Q: What does PET-OMat-S (machine-learned potential) give for HfNbSi4 [No. 38]?
A: The bulk modulus is 140 GPa.

Task: estimate the PBEsol result for BaGa2Al2 [No. 44].
Answer: density 4.892 g/cm³, mean distance to the nearest neighbour 2.802 Å, lattice constant a 4.504 Å, lattice constant b 4.540 Å, lattice constant c 10.98 Å and mean distance from the Ba site to its 16 nearest neighbours 3.505 Å

Q: What does PBE+D3(BJ) give for GaB5N4P2 [No. 38] (at 2 GPa)?
A: The longest distance from N to its first shell of neighbours is 1.586 Å and the change in volume is -5.660 %.

Task: estimate the PBEsol result for K2CuLaCl6 [No. 225] (at 4 GPa).
Answer: computed smallest direct gap 2.672 eV